At the r2SCAN+rVV10 level, AlO(OH) (R3m, no. 160) shows an energy gain from the polar distortion of 9.3 meV per atom and a ferroelectric switching barrier of 9.3 meV per atom.